First-principles data

Calculations on Sr2Ca2La4In7Sn in Cm (two dopants in close proximity) with GAM yield a near-Fermi-level density of states (DOS, window half-width ≈ 0.4 eV) of 0.850 states/eV per atom.
Calculations on neutral Va(Pd) (site 1 of 3) in Zr3Pd5 in P4/mmm (32 atoms/cell) with r2SCAN yield a near-Fermi-level density of states (DOS, window half-width ≈ 0.4 eV) of 0.560 states/eV per atom.
With HSE06, we obtain for neutral Va(Pd) in CoPdGe4 in R-3m (24 atoms/cell) a near-Fermi-level density of states (DOS, window half-width ≈ 0.4 eV) of 0.304 states/eV per atom.
With HSE06, we obtain for Ni(Si) in Ti3FeAl3Si2 in P31m (1-in-6 replacement) a near-Fermi-level density of states (DOS, window half-width ≈ 0.4 eV) of 0.376 states/eV per atom.
Calculations on Cs2TaCl6 in P-3m1 with MS1 yield a near-Fermi-level density of states (DOS, window half-width ≈ 0.4 eV) of 0.843 states/eV per atom.
With r²SCAN+SOC, we obtain for neutral Va(Sc) in Sc2Ir5B2Si in P4/mbm (40 atoms/cell) a near-Fermi-level density of states (DOS, window half-width ≈ 0.4 eV) of 0.273 states/eV per atom.
With BEEF-vdW, we obtain for Ti2IrRhNi2Al2 in P-4m2 a near-Fermi-level density of states (DOS, window half-width ≈ 0.4 eV) of 0.837 states/eV per atom.
Calculations on CoNi2CuPt in C2 with r2SCAN yield a near-Fermi-level density of states (DOS, window half-width ≈ 0.4 eV) of 0.913 states/eV per atom, a spin polarization near EF of -65.05 %, a largest local spin magnetic moment μ_spin of 2.045 μ_B and a CoNi2Cu2–CoNi2Pt2 mixing energy (Imm2 endmembers as reference) of -14.47 meV per atom.
Calculations on In(Ru) (site 1 of 2) in 9R-BaRuO3 (1-in-6 replacement) with r2SCAN yield a near-Fermi-level density of states (DOS, window half-width ≈ 0.4 eV) of 0.572 states/eV per atom.
Calculations on Sc4RuRh2Sn in R-3m with r2SCAN yield a near-Fermi-level density of states (DOS, window half-width ≈ 0.4 eV) of 0.461 states/eV per atom.
Calculations on Se substituting for S (next to 3 Al and 1 Zn) in ZnAl5S8 in F-43m (1 in 32) with r²SCAN+SOC (remark: doubtful) yield a near-Fermi-level density of states (DOS, window half-width ≈ 0.4 eV) of 0.153 states/eV per atom.
With r²SCAN+SOC, we obtain for Pt4S3Se3Te2 in Cm a near-Fermi-level density of states (DOS, window half-width ≈ 0.4 eV) of 0.297 states/eV per atom.
With PBEsol, we obtain for In7AlPSb7 in Pm a near-Fermi-level density of states (DOS, window half-width ≈ 0.4 eV) of 0.394 states/eV per atom.
Calculations on Mg(Pt) (next to 3 Pt and 3 Te) in Pt2Te3 in C2/m (1-in-12 replacement) with TM yield a near-Fermi-level density of states (DOS, window half-width ≈ 0.4 eV) of 0.368 states/eV per atom.
With PBEsol, we obtain for neutral Va(Ti) (site 1 of 2) in Ti3NbRu3Co in Amm2 (32 atoms/cell) a near-Fermi-level density of states (DOS, window half-width ≈ 0.4 eV) of 0.625 states/eV per atom, a spin polarization near EF of 7.20 %, a net μ_spin per cell of 1.89 μ_B and a largest local spin magnetic moment μ_spin of 0.922 μ_B.
With AM05, we obtain for Sc8BiSb5 in I-4 a near-Fermi-level density of states (DOS, window half-width ≈ 0.4 eV) of 0.974 states/eV per atom.
Calculations on Ge(Ga) (14-fold site) in Ir3PtGa4 in P4/mmm (1-in-16 replacement) with PBEsol yield a near-Fermi-level density of states (DOS, window half-width ≈ 0.4 eV) of 0.265 states/eV per atom.
With optPBE-vdW, we obtain for HfTiIr2Ni4Ge4 in I4mm a near-Fermi-level density of states (DOS, window half-width ≈ 0.4 eV) of 0.878 states/eV per atom.
Calculations on Sr2Rh4AgSn3 in P-4m2 with rev-vdW-DF2 yield a near-Fermi-level density of states (DOS, window half-width ≈ 0.4 eV) of 0.506 states/eV per atom.
Calculations on I(Se) (6-fold site) in Bi3Se4 in R-3m (1-in-16 replacement) with HISS yield a near-Fermi-level density of states (DOS, window half-width ≈ 0.4 eV) of 0.363 states/eV per atom.
Calculations on Au(Nb) in Nb2GaC MAX phase (1-in-16 replacement) with HSE06 yield a near-Fermi-level density of states (DOS, window half-width ≈ 0.4 eV) of 0.318 states/eV per atom.
Calculations on neutral Va(Ta) in TaNbFe2B2 in Amm2 (30 atoms/cell) with v2-sregTM yield a near-Fermi-level density of states (DOS, window half-width ≈ 0.4 eV) of 0.455 states/eV per atom, a spin polarization near EF of -12.86 %, a net μ_spin per cell of 21.24 μ_B and a largest local spin magnetic moment μ_spin of 2.472 μ_B.
With TASK, we obtain for neutral P(Se) in Ti4C2PSe in P-6m2 (32 atoms/cell) a near-Fermi-level density of states (DOS, window half-width ≈ 0.4 eV) of 0.404 states/eV per atom.
Calculations on Ti8Al2CN5 in P-3m1 with LDA yield a near-Fermi-level density of states (DOS, window half-width ≈ 0.4 eV) of 0.355 states/eV per atom.